Crystal  Space group  System  Method  Remark  Electron affinity [eV]
tetragonal AlB2As3(1 0 0)  I-4m2, No. 119  3.5 Å film  GGA-PBEsol  -  4.05
AlP3  -  (10-11) film, about 10 Å thick, with In for the outermost Al  HSE06  doubtful: this k-mesh is coarse for a metal  3.58
monoclinic SnGeS3  P21/c, No. 14  2D sheet, 1 layer  LDA  -  3.86
CsInBr2  C2/c  (001) surface, 6.7 Å film  GGA-PBEsol  -  2.04
monoclinic GaBiSe3(0 1 0)  P21/m, No. 11  3.9 Å film  GGA-PBEsol  -  3.72
trigonal RaAs2O6(11-20)  P-31m, No. 162  9.9 Å film  rMS-RPBEl  -  3.05
monoclinic CaLi2I4(1 1 0)  C2/m, No. 12  13.0 Å film  r²SCAN  -  2.42
trigonal bismuth fluoride (BiF3)  P-3c1, No. 165  (0001) surface, 3.6 Å film  r2SCAN+SOC  -  4.80
monoclinic BaSI(0 1 0)  C2/m, No. 12  12.7 Å film  HSE06  -  2.49
orthorhombic calcium metagermanate perovskite(0 0 1)  -  10.5 Å film  HISS  -  3.85
orthorhombic IrAsTe(1 0 0)  Pmn21, No. 31  5.9 Å film  HSE06  -  4.85
CdZn2SSe2  I-4m2  (100) surface, 8.0 Å film  GGA-PBEsol  -  4.03